Computed values

CH3OH* → CH3* + OH* on ruthenium(10-15) with a preadsorbed chd layer of 1.2 molecules per nm² (1.69 nm² cell, chd: 1,3-cyclohexadiene) was studied in r2SCAN+rVV10//rev-vdW-DF2 (remark: the same calculation in rev-vdW-DF2 missed its lab check on clean surfaces' barriers; the clean surface was searched harder than the layer; the clean surface's cell may differ in width), where its ETS(covered) − ETS(clean), both relative to the gas phase equals 0.55 eV.